DFT results

[HSE06 ΔSCF on r2SCAN+rVV10 geometries] α-cristobalite SiO2(101) with 2.4 OSiMe3 and 2.4 OH per nm², C atom (in C5H10O2; bonded to 4 C) of reacted tBuCOOH (turned into C6H13O2 (with CH3 from the slab, on Si)), coverage 0.61 per nm² (remark: not checked against measurements; one of several forms of this termination; other products may be lower): core-level C 1s binding-energy shift (relative to C bonded to 4 C in gaseous tBuCOOH) = -1.12 eV
[HSE06 ΔSCF on r2SCAN+rVV10 geometries] amorphous HfO₂ surface with OH at an areal density of 6.7 nm⁻², C atom (bonded to 2 H and 2 C; one of 2 alike) of intact adsorbed BuNH2, coverage 0.84 per nm² (remark: not checked against measurements; one small patch, and a learned potential made the glass): core-level C 1s binding-energy shift (relative to C bonded to 2 H and 2 C in gaseous BuNH2, 1.52 and 1.53 Å from its heavy neighbours) = -0.74 eV
[PBEsol ΔSCF on r2SCAN+rVV10 geometries] Rh(111) (clean surface), C atom (bonded to N and 2 C, and to Rh of the surface; one of 2 alike) of intact adsorbed benzotriazole, coverage 1.01 per nm² (remark: not checked against measurements): core-level C 1s binding-energy shift (relative to C bonded to N and 2 C in gaseous benzotriazole, 1.38, 1.40 and 1.41 Å from its heavy neighbours, after adding the adsorbate-free surface's work function) = -0.53 eV
[PBEsol ΔSCF on r2SCAN+rVV10 geometries] W(110) (clean surface), C atom (in CO; bonded to O, and to 3 W of the surface) of the adsorbed product of the step Mo(CO)6 → Mo(CO)5* + CO*, coverage 0.88 per nm² (remark: not checked against measurements; the product may have lower forms): C 1s core-level shift (work function of the adsorbate-free surface added) with respect to C bound to O and Mo in gaseous molybdenum hexacarbonyl = -3.62 eV